We ran DFT-r2SCAN on the (100) face of CaCo2Sn2 [I4/mmm] (slab thickness = 6.3 Å) and found that its average DOS within approximately ±0.2 eV of the Fermi level is 0.638 states/eV per atom, its spin polarization near the Fermi level is -6.23 % and its largest on-site spin moment is 1.898 Bohr magnetons. We ran r2SCAN+rVV10 on V2NiCu [P4/mmm] and found that its average DOS within approximately ±0.2 eV of the Fermi level is 0.872 states/eV per atom and its Fermi velocity averaged over the Fermi surface is 3.564 10⁵ m/s. When the (110) face of Co2Pt2Cu [Imm2] (slab thickness = 6.4 Å) is calculated with DFT-r2SCAN, the average DOS within approximately ±0.2 eV of the Fermi level is 0.743 states/eV per atom, the spin polarization near the Fermi level is -53.66 % and the largest on-site spin moment is 2.174 Bohr magnetons. We ran SOGGA on the (11-20) face of La2RhAs2 [P63/mmc] (slab thickness = 8.5 Å) and found that its average DOS within approximately ±0.2 eV of the Fermi level is 0.722 states/eV per atom. We ran vdW-DF-cx on the (001) surface of Zr2CoGe [P21/m] (6.9 Å film) and found that its average DOS within approximately ±0.2 eV of the Fermi level is 0.963 states/eV per atom. We ran HSE06+D3(BJ) on a freestanding sheet of ordered Ga2S1.5Te1.5 [Cm] (2L) and found that its average DOS within approximately ±0.2 eV of the Fermi level is 0.132 states/eV per atom. When the (110) face of NiAgAl2 [P4/mmm] (slab thickness = 12.3 Å) is calculated with TM, the average DOS within approximately ±0.2 eV of the Fermi level is 0.279 states/eV per atom. We ran v2-sregTM on Ti3MoAl2 [P-3m1] and found that its average DOS within approximately ±0.2 eV of the Fermi level is 0.430 states/eV per atom. When the (001) face of Pd6Al5 [Immm] (slab thickness = 12.9 Å) is calculated with HISS, the average DOS within approximately ±0.2 eV of the Fermi level is 0.298 states/eV per atom. We ran DFT-r2SCAN on the (010) surface of CoPdAu2Sn4 [C2/m] (10.3 Å film) and found that its average DOS within approximately ±0.2 eV of the Fermi level is 0.595 states/eV per atom. When the (110) surface of Zr5Ru4Cu [P4/mmm] (9.1 Å film) is calculated with DFT-r2SCAN, the average DOS within approximately ±0.2 eV of the Fermi level is 0.755 states/eV per atom. When Ti2AlC [R3m] is calculated with DFT-PBEsol, the average DOS within approximately ±0.2 eV of the Fermi level is 0.352 states/eV per atom and the Fermi velocity averaged over the Fermi surface is 4.129 10⁵ m/s.